{"formula": "R-type WS₂ homobilayer midway between the AbA BcB and AbA CaC registries", "case": "with -1% biaxial strain applied, stacking notation starts at the bottom, capitals mark anions", "xc": "optB86b-vdW", "remark": "not checked against measurements; sensitive to the choice of valence shells", "energy relative to AbA BcB stacking [meV per unit cell]": 13.95, "interlayer spacing d (between the facing atomic planes) [Å]": 3.194}